{"formula": "substitutional Sb_Si near the interface of SiO₂ on a Si₃N₄ substrate", "case": "a-SiO₂ side, 1.3 Å from interface 2, local coordination 1 N + 3 O", "xc": "HSE06", "remark": "one site in one model", "net spin magnetic moment in charge state +1 [μB]": 0.00, "shortest bond length of the Sb atom, to O, charge state +1 [Å]": 1.865, "intrinsic atomic orbital (IAO) partial charge of Sb in charge state +1 [e]": 2.28}
{"formula": "F at an O vacancy near the interface of amorphous Al₂O₃ with SnO(001)", "case": "depth in SnO = 2.7 Å, relative to interface 1", "xc": "HSE06+D3(BJ)", "remark": "one site in one model; its depth differs with its charge", "net spin magnetic moment in charge state -1 [μB]": 0.00, "shortest bond length of the F atom, to Sn, charge state -1 [Å]": 2.217, "intrinsic atomic orbital (IAO) partial charge of F in charge state -1 [e]": -0.59}
{"formula": "O vacancy near the interface of SiO₂ on Si₀.₇₅Ge₀.₂₅(110) strained to Si", "case": "a-SiO₂ side, 5.1 Å from interface 1, site with 2 Si nearest neighbors", "xc": "HSE06", "remark": "one site in one model; the carrier is trapped on other atoms nearby; its rebonding leaves an atom further out short of a bond; the defect moves or rebonds away from this site", "net spin magnetic moment in charge state +1 [μB]": 1, "shortest Si–Si internuclear distance across the vacancy with defect charge q = +1 [Å]": 3.03, "Hirshfeld spin population of the most spin-polarized atom, Si, charge state +1 [μB]": 0.54}
{"formula": "F-decorated O vacancy near the interface of amorphous La₂O₃ on amorphous SiO₂", "case": "0.5 Å into the a-La₂O₃ from interface 1", "xc": "HSE06", "remark": "one site in one model", "net spin magnetic moment in charge state +1 [μB]": 0.00, "shortest bond length of the F atom, to Si, charge state +1 [Å]": 1.625, "intrinsic atomic orbital (IAO) partial charge of F in charge state +1 [e]": -0.49}
{"formula": "S_O near the amorphous HfO₂/MoS₂ monolayer heterointerface", "case": "a-HfO₂ side, 1.2 Å from interface 1, site with 3 Hf nearest neighbors", "xc": "HSE06+D3(BJ)", "remark": "one site in one model", "net spin magnetic moment in charge state 0 [μB]": 0.00, "shortest bond length of the S atom, to Hf, charge state 0 [Å]": 2.509, "intrinsic atomic orbital (IAO) partial charge of S in charge state 0 [e]": -0.58}
{"formula": "one Br atom on free-standing monolayer h-BN with a six-atom hole (one ring) whose 6 rim atoms each carry one H", "case": "at the transition state for passing through", "xc": "rev-vdW-DF2 on r2SCAN+rVV10 geometries", "total magnetic moment [μB]": 1}
{"formula": "interstitial H near the interface of pseudomorphic Al0.5Ga0.5N on GaN(0001)", "case": "0.1 Å into the Al0.5Ga0.5N from interface 2, the N face, (000-1), of GaN against Al0.5Ga0.5N, bonded to 1 Ga + 1 N at charge +1, bonded to 2 Al + 1 Ga at charge -1", "xc": "HSE06", "remark": "one site in one model", "net spin magnetic moment in charge state -1 [μB]": 0.00, "shortest bond length of the H atom, to Al, charge state -1 [Å]": 1.771, "intrinsic atomic orbital (IAO) partial charge of H in charge state -1 [e]": -0.29}
{"formula": "N on O's site with added H near the interface of amorphous SiO2 on amorphous InGaZnO4", "case": "1.1 Å into the amorphous InGaZnO4 from interface 2", "xc": "HSE06", "remark": "one site in one model; the passivant doesn't stay bonded at the defect; the defect moves or rebonds away from this site; its depth differs with its charge", "net spin magnetic moment in charge state +4 [μB]": 0.00}
{"formula": "V_P near the interface of an Al₂O₃ layer on the In-terminated InP(001) surface", "case": "1.9 Å into the InP from interface 2, the lower cation-terminated (001) face of InP against Al2O3, at a site bonded to 4 In", "xc": "HSE06", "remark": "one site in one model", "net spin magnetic moment in charge state -2 [μB]": 1, "shortest In–In internuclear distance across the vacancy with defect charge q = -2 [Å]": 3.13, "Hirshfeld spin population of the most spin-polarized atom, In, charge state -2 [μB]": 0.21}
{"formula": "an As dangling bond (backed by two Ga and one As) with S in place of the As near the interface of Al2O3 on As-terminated GaAs(001)", "case": "1.2 Å into the GaAs from interface 2, the lower As-terminated (001) face of GaAs against Al2O3", "xc": "HSE06", "remark": "one site in one model", "net spin magnetic moment in charge state -2 [μB]": 0.00, "shortest bond length of the S atom, to Ga, charge state -2 [Å]": 2.298, "intrinsic atomic orbital (IAO) partial charge of S in charge state -2 [e]": -0.34}
{"formula": "Se vacancy with added 2 F near the interface of amorphous Al2O3 on monolayer WSe2", "case": "d = 1.6 Å from interface 1 into ML WSe₂", "xc": "HSE06+D3(BJ)", "remark": "one site in one model; the passivant doesn't stay bonded at the defect", "net spin magnetic moment in charge state -3 [μB]": 1, "Hirshfeld spin population of the most spin-polarized atom, W, charge state -3 [μB]": 0.62}
{"formula": "interstitial H near the interface of amorphous Al2O3 on amorphous Si3N4", "case": "3.8 Å into the amorphous Si3N4 from interface 2, bonded to 1 N at charge +1, bonded to 1 Si at charge -1", "xc": "HSE06", "remark": "one site in one model", "net spin magnetic moment in charge state +1 [μB]": 0.00, "shortest bond length of the H atom, to N, charge state +1 [Å]": 1.016, "intrinsic atomic orbital (IAO) partial charge of H in charge state +1 [e]": 0.33}
{"formula": "C on O's site with added H near the interface of amorphous Al2O3 on β-Ga2O3(-201)", "case": "3.4 Å on the β-Ga₂O₃ side of interface 1", "xc": "HSE06", "remark": "one site in one model", "net spin magnetic moment in charge state +3 [μB]": 0.00}
{"formula": "vacancy–substitutional complex V_Te–Y_Mo in a freestanding 2H-MoTe₂ sheet", "xc": "HSE06", "remark": "may be a broken-symmetry spin state; such sites, shapes and spins missed their lab check", "total spin moment, charge state 0 [μB]": 1, "total spin moment, charge state -1 [μB]": 0.0, "total spin moment, charge state -2 [μB]": 1}
{"formula": "one B atom on free-standing monolayer 1H-WS2 with two S vacancies, one in each face and as close as they can be", "case": "where it lands", "xc": "rev-vdW-DF2 on r2SCAN+rVV10 geometries", "total magnetic moment [μB]": 1}
{"formula": "interstitial H near the interface of amorphous HfO2 on monolayer WS2", "case": "4.3 Å into the amorphous HfO2 from interface 1, bonded to 1 Hf + 1 O at charge +1, bonded to 2 Hf at charge -1", "xc": "HSE06+D3(BJ)", "remark": "one site in one model; its depth differs with its charge", "net spin magnetic moment in charge state -1 [μB]": 0.00, "shortest bond length of the H atom, to Hf, charge state -1 [Å]": 1.886, "intrinsic atomic orbital (IAO) partial charge of H in charge state -1 [e]": -0.32}
{"formula": "interstitial-type O defect near the boundary of non-crystalline ZrO₂ on non-crystalline Al₂O₃", "case": "at a depth of 2.7 Å in amorphous ZrO₂ from interface 1, bonded to 1 Al + 1 O for q = +2 and to 3 Al for q = -2", "xc": "HSE06", "remark": "one site in one model; the defect moves or rebonds away from this site; its depth differs with its charge", "net spin magnetic moment in charge state +2 [μB]": 0.00, "shortest bond distance from the O atom, to a neighboring O, charge state +2 [Å]": 1.364, "intrinsic atomic orbital (IAO) partial charge of O in charge state +2 [e]": -0.41}
{"formula": "O vacancy near the interface of amorphous SiO₂ on one-layer MoS₂", "case": "a-SiO₂ side, 3.5 Å from interface 2, site with 2 Si nearest neighbors", "xc": "HSE06+D3(BJ)", "remark": "one site in one model", "net spin magnetic moment in charge state +1 [μB]": 1, "shortest Si–Si internuclear distance across the vacancy with defect charge q = +1 [Å]": 4.47, "Hirshfeld spin population of the most spin-polarized atom, Si, charge state +1 [μB]": 0.67}
{"formula": "a Si vacancy near the interface of Al2O3 on Si(001)", "case": "1.8 Å into the Si from interface 2, the lower (001) face of Si against Al2O3, at a site bonded to 4 Si", "xc": "HSE06", "remark": "one site in one model", "net spin magnetic moment in charge state +1 [μB]": 1, "shortest Si–Si internuclear distance across the vacancy with defect charge q = +1 [Å]": 2.42, "Hirshfeld spin population of the most spin-polarized atom, Si, charge state +1 [μB]": 0.49}
{"formula": "a Si vacancy near the interface of HfO2 on Si(001)", "case": "8.5 Å into the Si from interface 2, the lower (001) face of Si against HfO2, at a site bonded to 4 Si", "xc": "HSE06", "remark": "one site in one model", "net spin magnetic moment in charge state -1 [μB]": 1, "shortest Si–Si internuclear distance across the vacancy with defect charge q = -1 [Å]": 2.70, "Hirshfeld spin population of the most spin-polarized atom, Si, charge state -1 [μB]": 0.41}
{"formula": "interstitial H near the interface of amorphous Al2O3 on amorphous SiO2", "case": "0.7 Å into the amorphous SiO2 from interface 1, bonded to 1 O at charge +1, bonded to 2 Al at charge -1", "xc": "HSE06", "remark": "one site in one model", "net spin magnetic moment in charge state +1 [μB]": 0.00, "shortest bond length of the H atom, to O, charge state +1 [Å]": 0.997, "intrinsic atomic orbital (IAO) partial charge of H in charge state +1 [e]": 0.41}
{"formula": "isolated Si adatom on an unsupported WSi₂N₄ monolayer", "xc": "HSE06", "remark": "such sites, shapes and spins missed their lab check", "total spin moment, charge state +1 [μB]": 1, "total spin moment, charge state 0 [μB]": 2, "total spin moment, charge state -1 [μB]": 1}
{"formula": "Mn substitution at Mo paired with a neighbouring H adatom, free-standing 2D 2H-MoSe₂", "xc": "HSE06", "remark": "the same atoms are lower as another defect; may be a broken-symmetry spin state; such sites, shapes and spins missed their lab check", "total spin moment, charge state +1 [μB]": 1, "total spin moment, charge state 0 [μB]": 2, "total spin moment, charge state -1 [μB]": 3, "total spin moment, charge state -2 [μB]": 4}
{"formula": "near-interface N_O in an a-Al₂O₃/a-In₃GaZn₂O₈ stack", "case": "d = 0.1 Å from interface 1 into a-In₃GaZn₂O₈, first shell 1 Al / 1 Ga / 1 In", "xc": "HSE06", "remark": "one site in one model", "net spin magnetic moment in charge state +1 [μB]": 0.00, "shortest bond length of the N atom, to O, charge state +1 [Å]": 1.519, "intrinsic atomic orbital (IAO) partial charge of N in charge state +1 [e]": -0.59}
{"formula": "gallium vacancy near the interface of Al₂SiO₅ with the (0001) surface of GaN", "case": "1.5 Å inside GaN from its N-polar (000-1) interface with Al₂SiO₅ (interface 2), bonded to 4 N", "xc": "HSE06", "remark": "one site in one model; the defect moves or rebonds away from this site", "net spin magnetic moment in charge state +2 [μB]": 1, "shortest N–N internuclear distance across the vacancy with defect charge q = +2 [Å]": 1.42, "Hirshfeld spin population of the most spin-polarized atom, N, charge state +2 [μB]": 0.57}
{"formula": "V_N–O pair near the Al₂O₃/GaN(0001) heterointerface", "case": "d = 0.9 Å into GaN, interface 2: N-polar GaN(000-1)/Al₂O₃", "xc": "HSE06", "remark": "one site in one model", "net spin magnetic moment in charge state +1 [μB]": 0.00, "shortest bond length of the O atom, to Ga, charge state +1 [Å]": 1.939, "intrinsic atomic orbital (IAO) partial charge of O in charge state +1 [e]": -0.73}
{"formula": "missing O atom near the interface of amorphous HfO₂ with amorphous In₂O₃", "case": "a-In₂O₃ side, 0.6 Å from interface 1, local coordination 1 Hf + 2 In", "xc": "HSE06", "remark": "one site in one model", "net spin magnetic moment in charge state +1 [μB]": 1, "shortest In–In internuclear distance across the vacancy with defect charge q = +1 [Å]": 3.22, "Hirshfeld spin population of the most spin-polarized atom, In, charge state +1 [μB]": 0.31}
{"formula": "substitutional B on the Si sublattice with added H, close to the interface of SiO₂ on Si(001) (model 2)", "case": "0.6 Å into the a-SiO₂ from interface 1", "xc": "HSE06", "remark": "one site in one model", "net spin magnetic moment in charge state +1 [μB]": 1, "Hirshfeld spin population of the most spin-polarized atom, Si, charge state +1 [μB]": 0.50}
{"formula": "interstitial-type O defect near the boundary of non-crystalline HfO₂ on non-crystalline In₃GaZn₂O₈", "case": "depth 0.3 Å in a-In₃GaZn₂O₈ from interface 2, q = 0: 1 Hf, 1 In and 1 O neighbours, q = -2: 2 Hf and 1 In neighbours", "xc": "HSE06", "remark": "one site in one model", "net spin magnetic moment in charge state 0 [μB]": 0.00, "shortest bond distance from the O atom, to a neighboring O, charge state 0 [Å]": 1.440, "intrinsic atomic orbital (IAO) partial charge of O in charge state 0 [e]": -0.43}
{"formula": "a Si dangling bond (backed by two N and one O) with As in place of the Si near the interface of Si4O5N2 on Si(001)", "case": "4.1 Å into the amorphous Si4O5N2 from interface 1", "xc": "HSE06", "remark": "one site in one model", "net spin magnetic moment in charge state 0 [μB]": 0.00, "shortest bond length of the As atom, to O, charge state 0 [Å]": 1.799, "intrinsic atomic orbital (IAO) partial charge of As in charge state 0 [e]": 1.12}
{"formula": "an O vacancy with 2 N in place of 2 O beside it near the interface of orthorhombic HfO2(100) on amorphous SiO2", "case": "0.7 Å into the orthorhombic HfO2 from interface 1", "xc": "HSE06", "remark": "one site in one model; involves a charge at which two N have bonded as N2 or its anion", "net spin magnetic moment in charge state +5 [μB]": 1, "Hirshfeld spin population of the most spin-polarized atom, N, charge state +5 [μB]": 0.38}
{"formula": "interstitial H near the interface of HfSiO4 on Si(001)", "case": "0.2 Å into the amorphous HfSiO4 from interface 2, the lower (001) face of Si against HfSiO4, bonded to 1 O at charge +1, bonded to 1 Si at charge -1", "xc": "HSE06", "remark": "one site in one model", "net spin magnetic moment in charge state 0 [μB]": 1, "shortest bond length of the H atom, to Si, charge state 0 [Å]": 1.479, "intrinsic atomic orbital (IAO) partial charge of H in charge state 0 [e]": -0.13, "Hirshfeld spin population of the most spin-polarized atom, Si, charge state 0 [μB]": 0.47}